Computed values

Crystal	Case	Theory	Remark	Nuclear quadrupole coupling constant C_Q of ²H [MHz]	Quadrupolar asymmetry
a-InGaZnO4 at a low density of 5.24 g/cm³	H atom (neighbours Ga at 1.57 Å (which has 4 O); nearest O at 2.70 and 2.79 Å) at an O vacancy holding one H (charge -1; as H on metal; the missing O was bonded to 2 Ga and 1 Zn; nearest metals Zn at 1.5 Å, Ga at 1.7 Å, Ga at 2.1 Å, In at 3.3 Å and In at 3.8 Å)	LAK on r2SCAN geometries	such values missed their lab check, which had only other elements; a learned potential made the glass; metals trap two of the electrons, and in HSE06 such forms are almost never as stable as charge +1	0.073	0.06